Computed values

Compound	Symmetry	System	Theory	Remark	Result
InLa3Mg2	P4/mmm	-	MACE-MPA-0 (machine-learned potential)	-	Hill shear modulus 19.85 GPa; Hill-averaged Young's modulus 51.24 GPa; elastic stiffness constant C11 53.28 GPa; elastic stiffness constant C12 35.22 GPa; elastic stiffness constant C13 34.40 GPa; elastic stiffness constant C33 53.17 GPa
ordered Cs0.2Rb0.8I	Immm	-	r²SCAN	-	atomic volume 52.4 A^3/atom
HfRhPtIn	I-4m2	(100) surface, 4.2 Å film	HSEsol+SOC	-	E_vac − EF 4.24 eV
Ga2InAg	P4/mmm	silver-site lithium, 1 in 8	r²SCAN	doubtful	substitutional energy -0.65 eV
IrKF6(11-20) slab	R-3m	11.4 Å film	LDA	doubtful: it includes the strain energy of another functional's geometry	specific surface energy 0.24 J m⁻²
CsVN2	Fd-3m	Ta substituting for V, 1 in 8	HSE06	-	theoretical widest band gap in the vicinity of the Fermi level 1.411 eV; theoretical highest occupied to lowest unoccupied eigenvalue gap 1.411 eV
ZnLiNaSe2	C2/m	-	HSE12+SOC	-	theoretical smallest valence-to-conduction band gap at the same k-point 2.977 eV
ordered GaTa0.25Nb0.75O4	C2	-	r²SCAN	-	ΔEf -2.64 eV atom⁻¹
Sn2Cu3Pd4(100) slab	C2/m	8.0 Å film	mTASK	-	E_vac − EF 3.96 eV
ordered AgTe0.5S1.5(010) slab	Cc	11.4 Å film	r²SCAN	-	ionisation energy 5.34 eV
FeRe4Si3	I4/mcm	-	r²SCAN	-	electronic DOS in a window of about ±0.4 eV centered on the Fermi energy 0.667 states/eV per atom; degree of spin polarisation around EF -14.39 %; maximum site-projected spin moment 2.528 μ_B
VCu3Ba2S6	C2/c	sulfur-site antimony (4-fold site), 1 in 12	MACE-MPA-0 (machine-learned potential)	-	substitutional energy 1.76 eV
Y2Au2Hg3	C2/m	-	HSE12	-	theoretical band gap 0.00 eV
KBC4N4	I4_1/a	neutral vacancy on the potassium sublattice, 40-atom cell, from the pure elements	PBEsol	-	defect formation enthalpy ΔHf 7.02 eV
Pt3VTe8	P-3m1	-	rVV10	-	cell parameter a 4.080 Å; c-axis lattice parameter 22.37 Å
LaAlTaNbO8	P2	-	SCAN	-	theoretical band gap 4.08 eV
ZnCaBaP2(100) slab	Cmc2_1	6.3 Å film	r²SCAN	-	ionisation energy 3.50 eV
ordered Sc3In0.25Al0.75	P4/mmm	aluminum-site germanium (site 2 of 2), 1 in 6	PBEsol	-	electronic DOS in a window of about ±0.4 eV centered on the Fermi energy 1.324 states/eV per atom
Sn2AuSb	R3m	-	MACE-MPA-0 (machine-learned potential)	-	elastic stiffness constant C44 14.76 GPa; Poisson's ratio (Voigt–Reuss–Hill average) 0.393; longitudinal wave speed cL in a polycrystal 2.766 km/s; polycrystalline transverse sound velocity 1.163 km/s; Debye temperature from elastic wave velocities 130.1 K
NbCs2Br2I4(110) slab	C2/m	13.6 Å film	r²SCAN	-	mean distance to the closest neighbouring atom 2.937 Å; slab thickness between the outermost nuclei 11.71 Å; minimum interatomic distance 2.533 Å
In6P2As3Sb	P2/m	neutral antimony antisite on the phosphorus site, 24-atom cell, from the pure elements	WC	doubtful: it includes the strain energy of another functional's geometry	defect formation enthalpy ΔHf 0.00 eV
CuBiS2	Fdd2	(010) surface, 9.7 Å film	r²SCAN	doubtful: the cells may differ in a second way, such as a distortion that only some of them made, so their differences needn't come from the stated change	ionisation energy 4.57 eV
Y4LaSe5	R-3m	neutral nitrogen interstitial defect, 30-atom cell	r2SCAN+SOC	-	electronic DOS in a window of about ±0.4 eV centered on the Fermi energy 0.426 states/eV per atom
CdHgS2	Pna21	P substituting for S (site 2 of 2), 1 in 16	r2SCAN+SOC	doubtful: it includes the strain energy of another functional's geometry	substitutional energy 2.02 eV